Simulation summary

Formula & Case & Theory & Remark & Energy change for the same dissociation from isolated reactants to the lowest-energy product found, in any bonding arrangement [eV] \\
\hline
monolayer h-BN & etch step F2(g) → F (near the surface, with no covalent bond to it) + F (on 1 B) (F2 breaking its F-F bond), 1.35 nm² cell & r2SCAN+rVV10 & not checked against measurements & -1.24 \\